DFT results

Calculations on the (110) surface of YMnAu4 in P4/mmm (7.5 Å film) with DFT (PBEsol) yield a density of electronic states g(E) within roughly 0.2 eV on either side of the Fermi level of 0.509 states/eV per atom and a largest local magnetic moment (spin contribution) of 4.112 μ_B.